First-principles data

At the r2SCAN+rVV10 level, the reaction O-[C3H9Si]* + TiCl4 → O-TiCl3* + [C3H9Si]Cl at a full inhibitor layer of (dimethylamino)trimethylsilane (bound by SiMe3(NMe2) + H* → SiC3H9* + C2H7N; 3.4 per nm²) on amorphous TiO$_{2}$ with 4.1 OH/nm² (1.46 nm² supercell) (remark: one patch of a glass that a learned potential made) shows a reacting Si-Cl distance at the transition state of 2.39 Å, a reacting Ti-O distance at the transition state of 1.89 Å, a reacting Si-O distance at the transition state of 2.05 Å and a reacting Ti-Cl distance at the transition state of 2.45 Å.
According to r2SCAN+rVV10, the reaction O-[C8H11O2Si]* + MoCl5 → O-MoCl4* + [C8H11O2Si]Cl at a full inhibitor layer of trimethoxy(phenyl)silane (bound by SiPh(OMe)3 + H* → SiC8H11O2* + CH4O; 1.8 per nm²), less one molecule per cell, on amorphous Al$_{2}$O$_{3}$ with 7.2 OH/nm² (1.11 nm² supercell) (remark: an unconfirmed saddle; one patch of a glass that a learned potential made; the slab has a lower form) has a reacting Si-Cl distance at the transition state of 2.46 Å, a reacting Mo-O distance at the transition state of 1.82 Å, a reacting Si-O distance at the transition state of 1.83 Å and a reacting Mo-Cl distance at the transition state of 2.49 Å.
At the r2SCAN+rVV10 level, the reaction O-[C3H9Si]* + HfCl4 → O-HfCl3* + [C3H9Si]Cl at a full inhibitor layer of (dimethylamino)trimethylsilane (bound by SiMe3(NMe2) + H* → SiC3H9* + C2H7N; 2.8 per nm²) on OH-terminated wurtzite ZnO(0001) with a bridging hydroxyl density of 5.6 nm⁻² (1.44 nm² supercell) (remark: the polar slab has an unscreened field) shows a reacting Si-Cl distance at the transition state of 2.88 Å, a reacting Hf-O distance at the transition state of 2.00 Å, a reacting Si-O distance at the transition state of 2.14 Å and a reacting Hf-Cl distance at the transition state of 2.43 Å.
According to r2SCAN+rVV10, the reaction Si-H* + MoCl5 → Si-Cl* + MoHCl4 at a full inhibitor layer of butanethiol (bound by BuSH + NH2* → C4H9S* + NH3; 3.4 per nm²), less one molecule per cell, on (2×1)-reconstructed Si(100) with each dimer capped by one NH$_{2}$ and one H (NH$_{2}$ groups all on the same side of the row) (1.18 nm² supercell) (remark: an electron may have moved between the precursor and the surface) has a reacting Si-Cl distance at the transition state of 2.44 Å, a reacting Mo-H distance at the transition state of 1.91 Å, a reacting Si-H distance at the transition state of 1.63 Å and a reacting Mo-Cl distance at the transition state of 2.53 Å.
According to r2SCAN+rVV10, the reaction O-[C6H15Si]* + HfCl4 → O-HfCl3* + [C6H15Si]Cl at a full inhibitor layer of (tert-butyl)(dimethylamino)dimethylsilane (bound by SiMe2(tBu)(NMe2) + H* → SiC6H15* + C2H7N; 2.1 per nm²) on amorphous SiO$_{2}$ with 4.1 OH/nm² (1.45 nm² supercell) (remark: one patch of a glass that a learned potential made; the slab has a lower form) has a reacting Si-Cl distance at the transition state of 3.09 Å, a reacting Hf-O distance at the transition state of 2.19 Å, a reacting Si-O distance at the transition state of 2.28 Å and a reacting Hf-Cl distance at the transition state of 2.36 Å.
At the r2SCAN+rVV10 level, the reaction O-[C3H9Si]* + HfCpCl3 → O-Hf(C5H5)Cl2* + [C3H9Si]Cl (HfCpCl3 = trichloro(cyclopentadienyl)hafnium) at a full inhibitor layer of (dimethylamino)trimethylsilane (bound by SiMe3(NMe2) + H* → SiC3H9* + C2H7N; 2.5 per nm²) on amorphous HfO$_{2}$ with 6.7 OH/nm² (1.19 nm² supercell) (remark: one patch of a glass that a learned potential made) shows a reacting Si-Cl distance at the transition state of 2.37 Å, a reacting Hf-O distance at the transition state of 2.05 Å, a reacting Si-O distance at the transition state of 2.04 Å and a reacting Hf-Cl distance at the transition state of 2.59 Å.